Calculated properties

Calculations on trigonal S₈Sn₂TiV (No. 164) (-2.4% biaxial strain in the (0001) plane) with rVV10 yield an electronic DOS in a window of about ±0.4 eV centered on the Fermi energy of 0.281 states/eV per atom, a spin polarization around the Fermi energy of 56.57 %, a maximum site-projected spin moment of 1.084 Bohr magnetons, an energy relative to the unstrained structure of 11.57 meV atom⁻¹ and a mean in-plane stress σ∥ (positive = tensile) of -3.871 GPa.
With rMS-RPBEl, we obtain for trigonal Co₆NiTa₂V₂ (No. 156) (-3% biaxial strain in the (0001) plane) an electronic DOS in a window of about ±0.4 eV centered on the Fermi energy of 0.795 states/eV per atom.
With HSE12+SOC, we obtain for Ta5V3N6 (C2/m) an electronic DOS in a window of about ±0.4 eV centered on the Fermi energy of 0.182 states/eV per atom.
Calculations on orthorhombic CrN₂Ti₃ (No. 74) with r2SCAN meta-GGA yield an electronic DOS in a window of about ±0.4 eV centered on the Fermi energy of 0.591 states/eV per atom, a spin polarization around the Fermi energy of 21.98 % and a maximum site-projected spin moment of 2.520 Bohr magnetons.